Calculated properties

Q: What does r2SCAN+rVV10 and r2SCAN give for CsErZnTe3 in Cmcm?
A: The hole Fröhlich coupling constant is 1.58, the polaron binding energy for holes is 27 meV, the polaron mass for holes is 0.57 m0 and the mean longitudinal optical phonon energy is 17 meV.

Task: estimate the r2SCAN result for half-Heusler TiIrAs.
Answer: hole Fröhlich coupling constant 0.326, polaron binding energy for holes 11 meV, polaron mass for holes 0.82 m0 and mean longitudinal optical phonon energy 34 meV